Simulation summary

| Compound | Functional | Remark | Result |
|---|---|---|---|
| Ag GB diffusion, Σ5 (001) twist boundary in fcc Cu | r²SCAN | this method missed its lab check | energy of substitutional Ag relative to the lowest-energy Ag configuration there 0.00 eV; excess energy of the Ag_Cu–V_Cu defect complex over the most favorable Ag state there 0.46 eV; energy of interstitial or interstitialcy Ag above the most favourable Ag configuration there 0.66 eV |
| diffusion of silver along the Σ3 (112)[1-10] symmetrical tilt grain boundary in face-centered cubic rhodium | r²SCAN | this method missed its lab check | energy of substitutional Ag relative to the lowest-energy Ag configuration there 0.00 eV; excess energy of the Ag_Rh–V_Rh defect complex over the most favorable Ag state there 1.19 eV; energy of interstitial or interstitialcy Ag above the most favourable Ag configuration there 2.73 eV |
| Ag transport along the (10-11)/[1-210] symmetric tilt grain boundary in hexagonal close-packed Ru | GGA-PBEsol | the same calculation in r2SCAN missed its lab check | energy of substitutional Ag relative to the lowest-energy Ag configuration there 0.00 eV; excess energy of the Ag_Ru–V_Ru defect complex over the most favorable Ag state there 1.64 eV |